Computed values

IGZO (ZnInGaO4) in R3m, B dopant on a Zn site, modeled as ordered, q = +1 defects at 1E20/cm³, no phonon scattering by electrons or holes | PBEsol (partly with r2SCAN force constants) + T-matrix and Boltzmann transport (remark: the same calculation in r2SCAN missed its lab check on dopants that give free carriers; the defect's scattering is probably a little low; the real, disordered material conducts heat much less well) | mean phonon-defect scattering rate (1 THz) 0.64 ns⁻¹ | mean phonon-defect scattering rate (1.5 THz) 5.4 ns⁻¹
4H-carborundum in P63mc, Cl dopant on a C site, polytype 4H, site C_h, q = -1, N_def = 1E20 cm^-3, carrier scattering excluded | HSE06 (partly with r2SCAN force constants) + T-matrix and Boltzmann transport (remark: the same calculation in r2SCAN missed its lab check on dopants that give free carriers; the defect's scattering is probably a little low; from a small supercell, whose images affect the defect strongly) | mean phonon-defect scattering rate (2 THz) 0.19 ns⁻¹ | mean phonon-defect scattering rate (3 THz) 1.3 ns⁻¹ | mean phonon-defect scattering rate (4 THz) 5.6 ns⁻¹ | mean phonon-defect scattering rate (6 THz) 120 ns⁻¹ | mean phonon-defect scattering rate (8 THz) 180 ns⁻¹ | mean phonon-defect scattering rate (12 THz) 140 ns⁻¹